Calculated properties

At the r²SCAN+rVV10 level, the short-circuited Ru(0001)/Pca2_1-Hf₀.₅Zr₀.₅O₂(111)/Ru(0001) heterostructure (8 cation planes thick, ordered alloy, hcp Ru strained to fit the film, abrupt single-domain model, polarization counted from cubic fluorite, at the interface that the polarization points toward) (remark: not checked against measurements) shows an areal density of contacts from the film's Hf to the electrode's Ru of 13.3 per nm², a shortest length of contacts from the film's Hf to the electrode's Ru of 3.00 Å and a mean length of contacts from the film's Hf to the electrode's Ru of 3.30 Å.